compound & symmetry & theory & energy of formation [eV per atom] \\
\hline
Ti$_{3}$VIn$_{2}$ & Cmmm & r2SCAN & -0.17 \\
C$_{10}$H$_{8}$N$_{6}$Se$_{2}$Zn & C2/c & r2SCAN+rVV10 & 0.11 \\